| formula | symmetry | method | lowest q = 0 optical phonon frequency ν$_{opt}$ (minus sign if imaginary) [1/cm] |
|---|---|---|---|
| NbNiAl2 | P4/mmm | DFT-PBEsol | 147.5 |
| AlPdCoSc | F$\bar{4}$3m | SevenNet-l3i5 (machine-learned potential) | 105.9 |
| NiRh$_{2}$Mg | I$\bar{4}$m2 | SevenNet-l3i5 (machine-learned potential) | 104.8 |
| Ga$_{4}$InP$_{4}$Sb | Imm2 | DFT-PBEsol | 31.03 |